Computed values

rhodium (111) surface, bare before adsorption, with 1.3 × 10¹⁴ S atoms/cm² adsorbed, 0.75 nm² cell / r2SCAN+rVV10 (remark: from a provisional projection; r2SCAN+rVV10's magnetism here may be an artefact) / mean sulfur–rhodium ICOHP for added sulfur bound to 3 rhodium atoms in a face-centered cubic hollow site -3.41 eV / S–Rh bond order ⟨ICOBI⟩ for added S with 3-fold Rh coordination in an fcc hollow 0.57